Calculated properties

thermal ALD of Ir on Ir(211) using Ir(C2H4)2(acac) and B2H6, doses: 10 Pa for 2 s then 100 Pa for 10 s, with 5 s purges, acac: acetylacetonate
functional: a mean-field microkinetic model on RPBE//rev-vdW-DF2 (worse than guessing on published processes)
remark: this model missed its lab check; every site acts as a step edge in the model; the model has no sink for the precursor's carbon, so any that stays limits growth; saturation is unsure, as dense layers rebuild the surface; no growth of Ir, with solid B favoured; that may be false, as this functional puts deposition too far uphill
net number of Ir atoms deposited per unit area per cycle at 100 °C: 0.015 atoms/nm²
net number of Ir atoms deposited per unit area per cycle at 200 °C: 0.011 atoms/nm²
net number of Ir atoms deposited per unit area per cycle at 300 °C: 0.011 atoms/nm²
net number of Ir atoms deposited per unit area per cycle at 400 °C: 0.012 atoms/nm²